- Pd4Ag3Zn2 (C2/m): r2SCAN Pd 4d orbital occupancy per atom 9.5, palladium 4d band centre (filled states only, Fermi level at zero) -2.56 eV, Ag 4d orbital occupancy per atom 9.8, silver 4d band centre (filled states only, Fermi level at zero) -4.82 eV, Zn 3d orbital occupancy per atom 10, zinc 3d band centre (filled states only, Fermi level at zero) -7.28 eV